{"formula": "amorphous Fe88P12", "xc": "DFT (r2SCAN)", "remark": "a learned potential made the glass", "density [g/cm^3]": 7.288, "CN_avg": 12.4, "average bond length [angstrom]": 2.575, "formation energy per atom [eV atom⁻¹]": -0.0144}
{"formula": "amorphous silicon aluminum oxynitride (Al/(Si+Al) = 0.18, N/(N+O) = 0.82)", "xc": "r2SCAN+rVV10", "remark": "a learned potential made the glass", "density [g/cm^3]": 3.029, "tensile modulus [GPa]": 230, "⟨CN_cation⟩": 4.07, "average bond length [angstrom]": 1.756, "formation energy per atom [eV atom⁻¹]": -1.41}
{"formula": "amorphous Si0.58Al0.21Li0.21O1.58", "xc": "r2SCAN+rVV10", "remark": "a learned potential made the glass", "density [g/cm^3]": 2.384, "tensile modulus [GPa]": 76.4, "⟨CN_cation⟩": 4.00, "average bond length [angstrom]": 1.741, "formation energy per atom [eV atom⁻¹]": -2.95}
{"formula": "amorphous Zn50Mg22W20Ge8 oxide", "xc": "r2SCAN+rVV10", "remark": "a learned potential made the glass", "density [g/cm^3]": 5.394, "tensile modulus [GPa]": 71.9, "⟨CN_cation⟩": 4.55, "average bond length [angstrom]": 1.945, "formation energy per atom [eV atom⁻¹]": -2.07}
{"formula": "amorphous Si0.51Li0.33B0.16O1.425", "xc": "r2SCAN+rVV10", "remark": "a learned potential made the glass", "density [g/cm^3]": 2.222, "tensile modulus [GPa]": 56.2, "⟨CN_cation⟩": 3.76, "average bond length [angstrom]": 1.707, "formation energy per atom [eV atom⁻¹]": -2.78}
{"formula": "amorphous Ge0.26Te0.24S0.5", "xc": "r2SCAN+rVV10", "remark": "a learned potential made the glass", "density [g/cm^3]": 3.588, "tensile modulus [GPa]": 16.5, "CN_avg": 2.53, "average bond length [angstrom]": 2.345, "formation energy per atom [eV atom⁻¹]": -0.182}
{"formula": "amorphous Si79Mg21 oxynitride with 43% N", "xc": "r2SCAN+rVV10", "remark": "a learned potential made the glass", "density [g/cm^3]": 2.854, "tensile modulus [GPa]": 148, "⟨CN_cation⟩": 4.13, "average bond length [angstrom]": 1.779, "formation energy per atom [eV atom⁻¹]": -2.10}
{"formula": "amorphous silicon aluminum boron oxynitride (Al/(Si+Al+B) = 0.23, B/(Si+Al+B) = 0.06, N/(N+O) = 0.6)", "xc": "r2SCAN+rVV10", "remark": "a learned potential made the glass", "density [g/cm^3]": 2.876, "tensile modulus [GPa]": 188, "⟨CN_cation⟩": 4.00, "average bond length [angstrom]": 1.727, "formation energy per atom [eV atom⁻¹]": -1.80}
{"formula": "amorphous Ga–As–Te (10 at.% Ga, 40 at.% As and 50 at.% Te)", "xc": "a learned potential", "density [g/cm^3]": 5.212, "number density of atoms [atoms/nm³]": 31.16, "⟨CN⟩": 2.715}
{"formula": "amorphous Hf0.5Lu0.39Si0.11O1.805", "xc": "r2SCAN+rVV10", "remark": "a learned potential made the glass", "density [g/cm^3]": 8.681, "tensile modulus [GPa]": 132, "⟨CN_cation⟩": 6.09, "average bond length [angstrom]": 2.133, "formation energy per atom [eV atom⁻¹]": -3.67}
{"formula": "amorphous Si84La16 oxynitride with 76% N", "xc": "r2SCAN+rVV10", "remark": "a learned potential made the glass", "density [g/cm^3]": 3.683, "tensile modulus [GPa]": 163, "⟨CN_cation⟩": 4.48, "average bond length [angstrom]": 1.952, "formation energy per atom [eV atom⁻¹]": -1.63}
{"formula": "amorphous Zr0.5Ti0.39Nb0.11O2.055", "xc": "r2SCAN+rVV10", "remark": "a learned potential made the glass", "density [g/cm^3]": 4.799, "tensile modulus [GPa]": 121, "⟨CN_cation⟩": 6.20, "average bond length [angstrom]": 2.052, "formation energy per atom [eV atom⁻¹]": -3.42}
{"formula": "amorphous Ge36Si19S45", "xc": "a learned potential", "density [g/cm^3]": 2.755, "number density of atoms [atoms/nm³]": 36.14, "⟨CN⟩": 3.065}
{"formula": "amorphous Sn0.09As0.5Sb0.11Te0.3", "xc": "r2SCAN+rVV10", "remark": "a learned potential made the glass", "density [g/cm^3]": 5.540, "tensile modulus [GPa]": 26.9, "CN_avg": 2.87, "average bond length [angstrom]": 2.695, "formation energy per atom [eV atom⁻¹]": 0.0634}
{"formula": "amorphous W0.4Ni0.25Si0.1P0.25", "xc": "DFT (r2SCAN)", "remark": "a learned potential made the glass", "density [g/cm^3]": 11.95, "CN_avg": 10.7, "average bond length [angstrom]": 2.633, "formation energy per atom [eV atom⁻¹]": -0.114}
{"formula": "amorphous Al0.46Si0.29Ca0.25O1.52", "xc": "r2SCAN+rVV10", "remark": "a learned potential made the glass", "density [g/cm^3]": 2.848, "tensile modulus [GPa]": 94.9, "⟨CN_cation⟩": 4.70, "average bond length [angstrom]": 1.952, "formation energy per atom [eV atom⁻¹]": -3.22}
{"formula": "amorphous Si94Ca6 oxynitride with 94% N", "xc": "r2SCAN+rVV10", "remark": "a learned potential made the glass", "density [g/cm^3]": 2.990, "tensile modulus [GPa]": 231, "⟨CN_cation⟩": 4.17, "average bond length [angstrom]": 1.813, "formation energy per atom [eV atom⁻¹]": -1.21}
{"formula": "amorphous Sn0.05Ge0.5Sb0.15Te0.3", "xc": "r2SCAN+rVV10", "remark": "a learned potential made the glass", "density [g/cm^3]": 5.638, "tensile modulus [GPa]": 40.5, "CN_avg": 3.36, "average bond length [angstrom]": 2.674, "formation energy per atom [eV atom⁻¹]": 0.0901}
{"formula": "amorphous W0.5Ni0.42P0.08", "xc": "DFT (r2SCAN)", "remark": "a learned potential made the glass", "density [g/cm^3]": 14.73, "CN_avg": 12.2, "average bond length [angstrom]": 2.667, "formation energy per atom [eV atom⁻¹]": 0.113}
{"formula": "amorphous Fe0.55Ta0.1B0.35", "xc": "DFT (r2SCAN)", "remark": "a learned potential made the glass", "density [g/cm^3]": 8.633, "average bond length [angstrom]": 2.421, "formation energy per atom [eV atom⁻¹]": -0.0595}
{"formula": "amorphous Si–Te–Se (25 at.% Si, 50 at.% Te and 25 at.% Se)", "xc": "r2SCAN+rVV10", "remark": "a learned potential made the glass", "density [g/cm^3]": 4.361, "tensile modulus [GPa]": 15.4, "CN_avg": 2.53, "average bond length [angstrom]": 2.496, "formation energy per atom [eV atom⁻¹]": -0.111}
{"formula": "amorphous Ge20Si20S60", "xc": "a learned potential", "density [g/cm^3]": 2.287, "number density of atoms [atoms/nm³]": 34.97, "⟨CN⟩": 2.752}
{"formula": "amorphous Si0.61Y0.39O1.805", "xc": "r2SCAN+rVV10", "remark": "a learned potential made the glass", "density [g/cm^3]": 3.539, "tensile modulus [GPa]": 78.3, "⟨CN_cation⟩": 4.94, "average bond length [angstrom]": 1.968, "formation energy per atom [eV atom⁻¹]": -3.31}
{"formula": "amorphous Si0.95Al0.05O1.98", "xc": "r2SCAN+rVV10", "remark": "a learned potential made the glass", "density [g/cm^3]": 2.244, "tensile modulus [GPa]": 71.7, "⟨CN_cation⟩": 4.01, "average bond length [angstrom]": 1.626, "formation energy per atom [eV atom⁻¹]": -2.97}
{"formula": "amorphous Hf0.61Ti0.39O2", "xc": "r2SCAN+rVV10", "remark": "a learned potential made the glass", "density [g/cm^3]": 7.487, "tensile modulus [GPa]": 146, "⟨CN_cation⟩": 6.13, "average bond length [angstrom]": 2.046, "formation energy per atom [eV atom⁻¹]": -3.57}
{"formula": "amorphous La61Hf39 oxide", "xc": "r2SCAN+rVV10", "remark": "a learned potential made the glass", "density [g/cm^3]": 7.340, "tensile modulus [GPa]": 100, "⟨CN_cation⟩": 6.49, "average bond length [angstrom]": 2.341, "formation energy per atom [eV atom⁻¹]": -3.75}
{"formula": "glassy SiO2–Y2O3–Al2O3 (83.7 mol% SiO2, 10.5 mol% Y2O3, 5.8 mol% Al2O3)", "xc": "r2SCAN+rVV10", "remark": "a learned potential made the glass", "density [g/cm^3]": 2.851, "tensile modulus [GPa]": 76.0, "⟨CN_cation⟩": 4.37, "average bond length [angstrom]": 1.808, "formation energy per atom [eV atom⁻¹]": -3.13}
{"formula": "amorphous Ge0.13Te0.32Se0.55", "xc": "r2SCAN+rVV10", "remark": "a learned potential made the glass", "density [g/cm^3]": 4.810, "tensile modulus [GPa]": 15.4, "CN_avg": 2.33, "average bond length [angstrom]": 2.506, "formation energy per atom [eV atom⁻¹]": -0.0197}
{"formula": "amorphous Ta0.58Bi0.34Si0.08O2.12", "xc": "r2SCAN+rVV10", "remark": "a learned potential made the glass", "density [g/cm^3]": 7.655, "tensile modulus [GPa]": 73.4, "⟨CN_cation⟩": 5.52, "average bond length [angstrom]": 2.067, "formation energy per atom [eV atom⁻¹]": -2.59}
{"formula": "amorphous Si56Y30Al14 oxynitride with 50% N", "xc": "r2SCAN+rVV10", "remark": "a learned potential made the glass", "density [g/cm^3]": 3.741, "tensile modulus [GPa]": 145, "⟨CN_cation⟩": 4.74, "average bond length [angstrom]": 1.988, "formation energy per atom [eV atom⁻¹]": -2.30}
{"formula": "amorphous Co0.75Fe0.1B0.15", "xc": "DFT (r2SCAN)", "remark": "a learned potential made the glass", "density [g/cm^3]": 8.359, "CN_avg": 12.3, "average bond length [angstrom]": 2.443, "formation energy per atom [eV atom⁻¹]": 0.0493}
{"formula": "amorphous Si59Al29Y12 oxide", "xc": "a learned potential", "density [g/cm^3]": 2.693, "number density of atoms [atoms/nm³]": 71.04, "⟨CN_cation⟩": 4.352}